Q: What does HSE06 give for threefold vacancy beside Ti and Sc in HfO2 at Δμ(O) = −2.6 eV?
A: The relaxation energy of the first electron is 1.04 eV, the optical depth of the first electron is 3.37 eV and the binding energy is 1.45 eV.